{"compound": "MnFeCo2Ge2", "space_group": "Pmc21", "method": "PBEsol", "density of states N(E) averaged over approximately EF ± 0.4 eV [states/eV per atom]": 0.829, "spin polarization P close to the Fermi level [%]": -38.99, "maximum spin magnetic moment on a single atom [μB]": 2.951}
{"compound": "tetragonal Cu8Ca4SiGeAs6", "space_group": "I-42m, #121", "method": "r2SCAN", "density of states N(E) averaged over approximately EF ± 0.4 eV [states/eV per atom]": 0.268}
{"compound": "Ni5B2", "space_group": "Cmmm", "system": "spins alternating (100) planes", "method": "r2SCAN", "remark": "doubtful: a label or description may not fit the structure that was computed", "density of states N(E) averaged over approximately EF ± 0.4 eV [states/eV per atom]": 0.688, "maximum spin magnetic moment on a single atom [μB]": 0.787, "relative energy E_rel (FM-initialized state taken as zero) [meV per Ni atom]": 2.26}
{"compound": "monoclinic manganese copper iridium silicide Mn3Cu2IrSi6", "space_group": "C2/m, #12", "method": "r2SCAN-L", "density of states N(E) averaged over approximately EF ± 0.4 eV [states/eV per atom]": 0.526}
{"compound": "Y5O7", "space_group": "C2/m", "system": "+4.5% uniaxial strain along [010]", "method": "LDA", "density of states N(E) averaged over approximately EF ± 0.4 eV [states/eV per atom]": 0.173}
{"compound": "orthorhombic Rh-In compound RhIn3", "space_group": "Pnma, #62", "method": "r2SCAN-L", "density of states N(E) averaged over approximately EF ± 0.4 eV [states/eV per atom]": 0.420}
{"compound": "TaNbNi4", "space_group": "P-3m1", "method": "HISS", "density of states N(E) averaged over approximately EF ± 0.4 eV [states/eV per atom]": 0.890}
{"compound": "orthorhombic Zr-Co-Zn-Hg compound Zr3Co3Zn2Hg", "space_group": "Amm2, #38", "system": "Pm order with 50% unlike pairs", "method": "PBEsol", "density of states N(E) averaged over approximately EF ± 0.4 eV [states/eV per atom]": 0.878, "spin polarization P close to the Fermi level [%]": -3.82, "maximum spin magnetic moment on a single atom [μB]": 0.359, "energy per atom referenced to the Amm2-ordered phase with 33% unlike pairs [meV per atom]": 4.561}
{"compound": "trigonal NbHf4S8Te2", "space_group": "P3m1, #156", "system": "+2% uniaxial strain along [11-20]", "method": "HSE06", "density of states N(E) averaged over approximately EF ± 0.4 eV [states/eV per atom]": 0.249}
{"compound": "monoclinic iron tin silicide Fe10SnSi", "space_group": "C2/m, #12", "method": "PBEsol+SOC", "density of states N(E) averaged over approximately EF ± 0.4 eV [states/eV per atom]": 0.850, "maximum spin magnetic moment on a single atom [μB]": 2.441, "largest orbital moment magnitude on any atom [μB]": 0.065}
{"compound": "orthorhombic Ge3Nb3N4O6", "space_group": "Amm2, #38", "system": "on the lattice of Zr3Nb3N4O6", "method": "PBEsol", "density of states N(E) averaged over approximately EF ± 0.4 eV [states/eV per atom]": 0.407}
{"compound": "TaRuCu3Pt", "space_group": "R3m", "method": "r2SCAN", "density of states N(E) averaged over approximately EF ± 0.4 eV [states/eV per atom]": 0.790}